Computed values

1. intermetallic CaPt2GaPb [P4/nmm, #129], biaxial ε_∥ = -0.8%, (001) plane: LAK density of states within about 0.2 eV of the Fermi energy 0.456 states/eV per atom